DFT results

amorphous GaZnO_x (Ga/Zn = 1/2), O atom (bonded to 4 Zn at 1.90 to 2.01 Å), quenched sample no. 5, free of defects
functional: HSE06 on r²SCAN geometries
remark: such values missed their lab check; a learned potential made the glass
quadrupole coupling C_Q of ¹⁷O: -1.38 MHz

amorphous InGaO_x (In/Ga = 1/2), O atom (bonded to 4 In at 2.13 to 2.38 Å), quenched sample no. 4, free of defects
functional: HSE06 on r²SCAN geometries
remark: such values missed their lab check; a learned potential made the glass
quadrupole coupling C_Q of ¹⁷O: 3.11 MHz

amorphous InGaZnO4, O atom (bonded to 2 In and 1 Ga; to 3 In and 1 Ga without the defect; 3.57 Å from the defect) at interstitial H (charge +1; as a hydroxyl; nearest metals Ga at 2.3 Å, In at 2.5 Å, Zn at 2.5 Å, In at 2.8 Å and In at 3.4 Å)
functional: LAK on r²SCAN geometries
remark: such values missed their lab check; a learned potential made the glass; includes a lasting rearrangement of the glass
quadrupole coupling C_Q of ¹⁷O: 3.16 MHz

amorphous InGaO_x (In/Ga = 1/5), O atom (bonded to 1 In and 2 Ga; 2.59 Å from the defect) at an O vacancy holding one H (charge +1; as H on metal; the missing O was bonded to 4 Ga; nearest metals Ga at 1.9 Å, Ga at 2.2 Å, Ga at 2.3 Å, Ga at 2.5 Å and Ga at 3.3 Å)
functional: HSE06 on r²SCAN geometries
remark: such values missed their lab check; a learned potential made the glass
quadrupole coupling C_Q of ¹⁷O: 6.34 MHz

amorphous GaZnO_x (Ga/Zn = 1/5), O atom (bonded to 1 Ga and 2 Zn; 2.57 Å from the defect) at interstitial H (charge -1; as H on metal; nearest metals Zn at 1.6 Å, Zn at 1.6 Å, Zn at 2.8 Å, Zn at 2.9 Å and Zn at 3.2 Å)
functional: r2SCAN meta-GGA
remark: such values missed their lab check; a learned potential made the glass; usually not the lowest form at this charge; includes a lasting rearrangement of the glass
quadrupole coupling C_Q of ¹⁷O: 4.72 MHz
field-gradient asymmetry η: 0.37

amorphous In-Zn oxide (In:Zn = 1:1), O atom (bonded to 1 In and 2 Zn; 3.08 Å from the defect) at an O vacancy (charge 0; the missing O was bonded to 1 In and 2 Zn; nearest metals Zn at 1.7 Å, In at 1.8 Å, Zn at 2.3 Å, Zn at 3.4 Å and Zn at 3.5 Å)
functional: LAK on r²SCAN geometries
remark: such values missed their lab check; a learned potential made the glass; the structure isn't a minimum in HSE06
quadrupole coupling C_Q of ¹⁷O: 4.45 MHz

amorphous indium gallium zinc oxide with an atomic ratio of In:Ga:Zn = 2:1:3, O atom (bonded to 1 In, 1 Ga and 1 Zn at 1.86 to 2.08 Å), quenched sample no. 5, free of defects
functional: r2SCAN meta-GGA
remark: such values missed their lab check; a learned potential made the glass
quadrupole coupling C_Q of ¹⁷O: 5.14 MHz
field-gradient asymmetry η: 0.22

amorphous indium gallium zinc oxide with an atomic ratio of In:Ga:Zn = 2:3:1, O atom (bonded to 2 In and 2 Ga at 1.94 to 2.33 Å), quenched sample no. 4, free of defects
functional: r2SCAN meta-GGA
remark: such values missed their lab check; a learned potential made the glass
quadrupole coupling C_Q of ¹⁷O: 2.27 MHz
field-gradient asymmetry η: 0.54

amorphous In-Ga-Zn oxide (In:Ga:Zn = 10:1:1), O atom (neighbours In at 2.07 Å (which has 5 O), In at 2.18 Å (6 O), In at 2.18 Å (6 O); 1.93 Å from the defect) at an O vacancy (charge +2; the missing O was bonded to 4 In; nearest metals In at 2.1 Å, In at 2.2 Å, In at 2.5 Å, In at 2.7 Å and In at 3.0 Å)
functional: LAK on r²SCAN geometries
remark: such values missed their lab check; a learned potential made the glass; includes a lasting rearrangement of the glass
quadrupole coupling C_Q of ¹⁷O: 3.84 MHz
field-gradient asymmetry η: 0.35

amorphous indium gallium zinc oxide with an atomic ratio of In:Ga:Zn = 1:3:2, O atom (bonded to 2 Ga and 1 Zn at 1.91 to 2.01 Å), quenched sample no. 8, free of defects
functional: r2SCAN meta-GGA
remark: such values missed their lab check; a learned potential made the glass
quadrupole coupling C_Q of ¹⁷O: 3.57 MHz
field-gradient asymmetry η: 0.82

amorphous InZnO_x (In/Zn = 5/1), O atom (bonded to 1 In and 3 Zn; 3.26 Å from the defect) at an O vacancy with one H 2.3 Å away (charge -1; as H on metal; the missing O was bonded to 1 In and 2 Zn; the metals nearest to the vacant site are Zn at 1.5 Å, Zn at 1.6 Å, In at 1.8 Å, In at 3.0 Å and In at 3.7 Å)
functional: LAK on r²SCAN geometries
remark: such values missed their lab check; a learned potential made the glass; it may ionize in a larger cell; metals trap two of the electrons, and in HSE06 such forms are almost never as stable as charge +1
quadrupole coupling C_Q of ¹⁷O: 3.01 MHz

amorphous indium gallium zinc oxide with an atomic ratio of In:Ga:Zn = 4:1:1, O atom (bonded to 2 In and 1 Ga; 2.90 Å from the defect) at interstitial H (charge -1; as a hydroxyl; nearest metals Ga at 2.5 Å, Ga at 2.5 Å, In at 2.6 Å, In at 2.7 Å and In at 2.8 Å)
functional: r2SCAN meta-GGA
remark: such values missed their lab check; a learned potential made the glass; the structure isn't a minimum in HSE06; metals trap two of the electrons, and in HSE06 such forms are almost never as stable as charge +1
quadrupole coupling C_Q of ¹⁷O: 4.53 MHz
field-gradient asymmetry η: 0.79

amorphous GaZnO_x (Ga/Zn = 2/1), O atom (bonded to 2 Ga and 1 Zn; to 2 Ga and 2 Zn without the defect; 2.50 Å from the defect) at an O vacancy (charge +2; the missing O was bonded to 2 Ga and 1 Zn; nearest metals Ga at 2.0 Å, Ga at 2.3 Å, Zn at 2.5 Å, Ga at 3.1 Å and Ga at 3.4 Å)
functional: LAK on r²SCAN geometries
remark: such values missed their lab check; a learned potential made the glass; includes a lasting rearrangement of the glass; the sign means little, as η is near 1
quadrupole coupling C_Q of ¹⁷O: 4.08 MHz

amorphous InGaO_x (In/Ga = 1/1), O atom (bonded to 2 In and 1 Ga; 3.08 Å from the defect) at an O vacancy holding one H (charge -1; as H on metal; the missing O was bonded to 1 In and 2 Ga; nearest metals Ga at 1.6 Å, Ga at 1.6 Å, In at 2.3 Å, In at 3.4 Å and Ga at 3.6 Å)
functional: LAK on r²SCAN geometries
remark: such values missed their lab check; a learned potential made the glass; metals trap two of the electrons, and in HSE06 such forms are almost never as stable as charge +1
quadrupole coupling C_Q of ¹⁷O: 4.75 MHz

amorphous indium gallium zinc oxide with an atomic ratio of In:Ga:Zn = 3:2:1, O atom (bonded to 2 In, 1 Ga and 1 Zn; to 2 In and 1 Ga without the defect; 2.51 Å from the defect) at interstitial H (charge -1; as H on metal; nearest metals In at 1.9 Å, In at 1.9 Å, Zn at 2.3 Å, In at 2.7 Å and Ga at 3.3 Å)
functional: LAK on r²SCAN geometries
remark: such values missed their lab check; a learned potential made the glass; usually not the lowest form at this charge
quadrupole coupling C_Q of ¹⁷O: -1.45 MHz

amorphous InGaO_x (In/Ga = 3/1), O atom (bonded to 4 In; 3.07 Å from the defect) at an O vacancy holding one H (charge +1; as H on metal; the missing O was bonded to 3 In and 1 Ga; nearest metals Ga at 1.8 Å, In at 2.2 Å, In at 2.3 Å, In at 2.8 Å and Ga at 3.4 Å)
functional: r2SCAN meta-GGA
remark: such values missed their lab check; a learned potential made the glass
quadrupole coupling C_Q of ¹⁷O: -2.41 MHz
field-gradient asymmetry η: 0.85

amorphous In-Ga-Zn oxide (In:Ga:Zn = 1:4:1), O atom (bonded to 1 In, 1 Ga and 1 Zn at 1.89 to 2.07 Å), defect-free, quenched sample 3
functional: HSE06 on r²SCAN geometries
remark: such values missed their lab check; a learned potential made the glass
quadrupole coupling C_Q of ¹⁷O: 5.11 MHz

amorphous indium gallium zinc oxide with an atomic ratio of In:Ga:Zn = 5:1:6, O atom (bonded to 4 Zn; 3.08 Å from the defect) at interstitial H (charge -1; as a hydroxyl; nearest metals Zn at 2.3 Å, Zn at 2.4 Å, Zn at 2.5 Å, In at 2.9 Å and Zn at 2.9 Å)
functional: LAK on r²SCAN geometries
remark: such values missed their lab check; a learned potential made the glass; it may ionize in a larger cell; metals trap two of the electrons, and in HSE06 such forms are almost never as stable as charge +1; includes a lasting rearrangement of the glass; the sign means little, as η is near 1
quadrupole coupling C_Q of ¹⁷O: -1.61 MHz

amorphous indium gallium zinc oxide with an atomic ratio of In:Ga:Zn = 1:2:1, O atom (bonded to 3 In and 1 Ga at 1.84 to 2.34 Å), quenched sample no. 6, free of defects
functional: r2SCAN meta-GGA
remark: such values missed their lab check; a learned potential made the glass
quadrupole coupling C_Q of ¹⁷O: 3.05 MHz
field-gradient asymmetry η: 0.88

amorphous GaZnO_x (Ga/Zn = 1/1), O atom (bonded to 1 Ga and 3 Zn at 1.81 to 2.28 Å), quenched sample no. 6, free of defects
functional: r2SCAN meta-GGA
remark: such values missed their lab check; a learned potential made the glass; the sign means little, as η is near 1
quadrupole coupling C_Q of ¹⁷O: -4.25 MHz
field-gradient asymmetry η: 0.97

amorphous indium gallium zinc oxide with an atomic ratio of In:Ga:Zn = 3:1:1, O atom (bonded to 2 In and 1 Zn; 2.22 Å from the defect) at an O vacancy (charge +2; the missing O was bonded to 2 In and 2 Zn; nearest metals Zn at 2.1 Å, In at 2.2 Å, In at 2.4 Å, Zn at 3.1 Å and In at 3.8 Å)
functional: LAK on r²SCAN geometries
remark: such values missed their lab check; a learned potential made the glass
quadrupole coupling C_Q of ¹⁷O: 5.34 MHz

amorphous In-Ga oxide (In:Ga = 2:1), O atom (bonded to 4 In; 1.94 Å from the defect) at an O vacancy (charge +2; the missing O was bonded to 2 In and 1 Ga; nearest metals In at 2.0 Å, In at 2.1 Å, Ga at 2.4 Å, In at 2.9 Å and Ga at 3.4 Å)
functional: HSE06 on r²SCAN geometries
remark: such values missed their lab check; a learned potential made the glass; includes a lasting rearrangement of the glass
quadrupole coupling C_Q of ¹⁷O: -2.42 MHz

amorphous InZnO_x (In/Zn = 1/3), O atom (bonded to 1 In and 3 Zn; 3.32 Å from the defect) at an O vacancy with one H 3.4 Å away (charge -1; as H on metal; the missing O was bonded to 3 In and 1 Zn; the metals nearest to the vacant site are In at 1.7 Å, Zn at 2.0 Å, Zn at 2.2 Å, Zn at 2.7 Å and Zn at 3.0 Å)
functional: HSE06 on r²SCAN geometries
remark: such values missed their lab check; a learned potential made the glass; it may ionize in a larger cell; metals trap two of the electrons, and in HSE06 such forms are almost never as stable as charge +1
quadrupole coupling C_Q of ¹⁷O: 3.33 MHz

amorphous InZnO_x (In/Zn = 2/1), O atom (bonded to 2 In and 2 Zn; 3.06 Å from the defect) at interstitial H (charge -1; as H on metal; nearest metals Zn at 1.6 Å, Zn at 2.2 Å, Zn at 2.7 Å, In at 2.8 Å and Zn at 3.0 Å)
functional: HSE06 on r²SCAN geometries
remark: such values missed their lab check; a learned potential made the glass; usually not the lowest form at this charge; includes a lasting rearrangement of the glass
quadrupole coupling C_Q of ¹⁷O: 2.87 MHz

amorphous GaZnO_x (Ga/Zn = 5/1), O atom (bonded to 2 Ga and 1 Zn; 3.61 Å from the defect) at an O vacancy (charge 0; the missing O was bonded to 3 Ga; nearest metals Ga at 1.5 Å, Ga at 1.7 Å, Ga at 2.4 Å, Ga at 3.1 Å and Ga at 3.4 Å)
functional: HSE06 on r²SCAN geometries
remark: such values missed their lab check; a learned potential made the glass
quadrupole coupling C_Q of ¹⁷O: 5.52 MHz

Ga2O3 with an amorphous structure, O atom (of a hydroxyl; neighbours Ga at 1.92 Å (which has 5 O), Ga at 1.96 Å (3 O); H at 0.976 Å; 0.98 Å from the defect) at interstitial H (charge -1; as a hydroxyl; nearest metals Ga at 2.4 Å, Ga at 2.5 Å, Ga at 2.7 Å, Ga at 2.9 Å and Ga at 3.2 Å)
functional: HSE06 on r²SCAN geometries
remark: such values missed their lab check; a learned potential made the glass; metals trap two of the electrons; includes a lasting rearrangement of the glass; the sign means little, as η is near 1
quadrupole coupling C_Q of ¹⁷O: 6.40 MHz
field-gradient asymmetry η: 0.83

amorphous indium gallium zinc oxide with an atomic ratio of In:Ga:Zn = 1:3:6, O atom (bonded to 1 In, 1 Ga and 2 Zn at 1.85 to 2.32 Å), quenched sample no. 7, free of defects
functional: r2SCAN meta-GGA
remark: such values missed their lab check; a learned potential made the glass; the sign means little, as η is near 1
quadrupole coupling C_Q of ¹⁷O: 3.17 MHz
field-gradient asymmetry η: 0.95

amorphous indium gallium zinc oxide with an atomic ratio of In:Ga:Zn = 1:1:2, O atom (bonded to 1 Ga and 2 Zn; 3.14 Å from the defect) (the higher in coupling of 2 such) at an O vacancy (charge 0; the missing O was bonded to 1 Ga and 3 Zn; nearest metals Ga at 1.4 Å, Zn at 1.7 Å, Zn at 1.7 Å, Zn at 2.3 Å and Zn at 3.3 Å)
functional: r2SCAN meta-GGA
remark: such values missed their lab check; a learned potential made the glass
quadrupole coupling C_Q of ¹⁷O: 5.57 MHz
field-gradient asymmetry η: 0.10

amorphous indium gallium zinc oxide with an atomic ratio of In:Ga:Zn = 2:1:2, O atom (bonded to 3 In and 1 Zn at 1.96 to 2.19 Å), quenched sample no. 6, free of defects
functional: HSE06 on r²SCAN geometries
remark: such values missed their lab check; a learned potential made the glass
quadrupole coupling C_Q of ¹⁷O: 2.00 MHz